Simulation summary

Compound; Symmetry; Theory; ΔE_f [eV atom⁻¹]
rhombohedral Ca3BiO3Br3; R3m, rhombohedral; HSEsol; -2.3
La2Bi4O6Te3; C2/m; r²SCAN+D4; -1.8